crystal  symmetry  theory  volume per atom [A^3/atom]
Zr4TeO11  P-1  HSE  14.9
YScSe2  R-3m  r²SCAN  22.1
CaScAsF2  P3m1  HSEsol  16.5
WTeSe  P6_3mc  r2SCAN+rVV10  23.0
Ti2Tc2C3  C2/m  r²SCAN  11.2
Sr4As2O  I4/mmm  r2SCANh  27.4
Ba3Sb  C2/m  r2SCAN+rVV10  49.8
CsTl2LaSeS2  P2_1/m  r2SCAN+rVV10  34.8
Cs5SnP3  P2_1/c  r²SCAN  37.9
Ca122  P-3m1  r²SCAN  19.6
Pd12P2H5  P4mm  r²SCAN  11.7
Ti2CdN  P6_3/mmc  r²SCAN  14.2